Formula, Space group, Theory, Remark, Result
RhCuO2, P6_3/mmc, r2SCAN + SOC, "The undoped crystal's own electrons and holes change the coefficient by 10 μV/K or more up to 10¹⁹ per cm³ at 900 K, and the second set's often at heavier doping and lower temperature too. Those values, of which some even have their sign reversed, hang on the gap, and on giving electrons and holes the same relaxation time. r2SCAN usually makes a gap too narrow. HSE06 gives these bands a gap of 2.25 eV", undoped Seebeck coefficient with scattering by density of states (600 K) -783 μV/K; undoped Seebeck coefficient with scattering by density of states (900 K) -550 μV/K
BiSr2, I4/mmm, r2SCAN + SOC, "The undoped crystal's own electrons and holes change the coefficient by 10 μV/K or more up to 10²⁰ per cm³ at 300 K, up to 10²¹ at 600 K and up to 10²¹ at 900 K, and the second set's often at heavier doping and lower temperature too. Those values, of which some even have their sign reversed, hang on the overlap, and on giving electrons and holes the same relaxation time. r2SCAN can close a real gap. HSE06 gives these bands no gap", undoped Seebeck coefficient with scattering by density of states (300 K) -2 μV/K; undoped Seebeck coefficient with scattering by density of states (600 K) -44 μV/K; undoped Seebeck coefficient with scattering by density of states (900 K) -55 μV/K
rock-salt lanthanum phosphide, Fm-3m, HSE06 + SOC, -, undoped Seebeck coefficient with scattering by density of states (300 K) -129 μV/K; undoped Seebeck coefficient with scattering by density of states (600 K) -104 μV/K; undoped Seebeck coefficient with scattering by density of states (900 K) -95 μV/K
Ru4ThP12, Im-3, HSE06 + SOC, -, undoped Seebeck coefficient with scattering by density of states (300 K) 585 μV/K; undoped Seebeck coefficient with scattering by density of states (600 K) 279 μV/K; undoped Seebeck coefficient with scattering by density of states (900 K) 187 μV/K
CdAuSb, F-43m, r2SCAN + SOC, "The undoped crystal's own electrons and holes change the coefficient by 10 μV/K or more up to 10²¹ per cm³ at 300 K, up to 10²¹ at 600 K and up to 10²¹ at 900 K, and the second set's often at heavier doping and lower temperature too. Those values hang on the overlap, and on giving electrons and holes the same relaxation time. r2SCAN can close a real gap. HSE06 gives these bands no gap", undoped Seebeck coefficient with scattering by density of states (300 K) 2 μV/K; undoped Seebeck coefficient with scattering by density of states (600 K) 2 μV/K; undoped Seebeck coefficient with scattering by density of states (900 K) 2 μV/K
SnTeSe4, P2/m, r2SCAN + SOC, "The undoped crystal's own electrons and holes change the coefficient by 10 μV/K or more up to 10²⁰ per cm³ at 300 K, up to 10²⁰ at 600 K and up to 10²¹ at 900 K, and the second set's often at heavier doping and lower temperature too. Those values hang on the overlap, and on giving electrons and holes the same relaxation time. r2SCAN can close a real gap. HSE06 gives these bands a gap of 0.22 eV", undoped Seebeck coefficient with scattering by density of states (300 K) -81 μV/K; undoped Seebeck coefficient with scattering by density of states (600 K) -80 μV/K; undoped Seebeck coefficient with scattering by density of states (900 K) -74 μV/K
Sn2Mg2CaSr, P3m1, HSE06 + SOC, -, undoped Seebeck coefficient with scattering by density of states (300 K) -15 μV/K; undoped Seebeck coefficient with scattering by density of states (600 K) -20 μV/K; undoped Seebeck coefficient with scattering by density of states (900 K) -23 μV/K
ordered SrTe0.8S0.2, I4/mmm, r2SCAN + SOC, -, undoped Seebeck coefficient with scattering by density of states (900 K) -173 μV/K